Calculated properties

We ran HSE06 ΔSCF on r2SCAN geometries on W on Hf's site next to Y on Zr's site in HfZrO4 in Pc (polar orthorhombic phase, Hf and Zr in alternate (001) planes, charge +1, atom: W with 7 O at 1.84 to 2.24 Å, part of the defect) (remark: such values missed their lab check, which had only other elements) and found that its ΔEB(W 4f) relative to W_Hf (q = +2) is -0.20 eV.

We ran PBEsol ΔSCF on HSE06+D3(BJ) geometries on a W atom (bonded to 5 Se at 2.49 to 2.53 Å and 2 W at 3.08 Å; 2.5 Å from the defect's centre; 3.2 Å into the monolayer WSe2 from the other interface) at a Se vacancy (charge 0; 1.6 Å into the monolayer WSe2 from the interface) in a stack of a-HfO2 on monolayer WSe2 (remark: atoms' shifts narrowly missed their lab check; one small model of the interface) and found that its W 4f BE shift with respect to the mean line of pristine 1L WSe2 is -0.03 eV, its initial-state part of the W 4f shift (relative to the mean line inside the monolayer WSe2 without the defect) is 0.01 eV and its final-state (screening) part of the W 4f shift (relative to the mean line inside the monolayer WSe2 without the defect) is -0.04 eV.